formula & case & functional & remark & result \\
\hline
an O vacancy in amorphous InGaZnO4 of low density (4.75 g/cm³) & 168-atom sample no. 4 & DD-PBE0 & a learned potential made the glass; not checked against measurements; corrected for the glass's own relaxation & minimax barrier for long-range diffusion starting at the lowest-energy site, charge state +2 1.59 eV \\
isolated Cs atom on a suspended pristine GaS monolayer & as adsorbed & r2SCAN+rVV10 & the spin state depends on the k-mesh & atomic moment of cesium by Hirshfeld analysis 0.01 μ_B; spin moment of the whole cell (N↑ − N↓) 1 μ_B \\
gaseous Si(NH2)(OMe)3 & name: aminotrimethoxysilane & ωB97M-V//ωB97X-D3(BJ) & not checked against measurements & VIE 9.87 eV; adiabatic ionisation potential (AIP) 9.01 eV \\
clean m-ZrO$_{2}$($\bar{1}$11) & O atom (bonded to C, and to Zr of the surface; accepting an H bond from O) of intact adsorbed acetylacetone (enol), surface coverage 0.75 nm⁻² & r2SCAN+rVV10 & at best metastable, as a reacted form is lower & O-C bond distance 1.32 Å; O–Zr bond length to the surface 2.07 Å; length of the hydrogen bond accepted from oxygen, measured between H and the acceptor 2.09 Å; z coordinate relative to the highest non-hydrogen atom of the slab without adsorbate 1.0 Å \\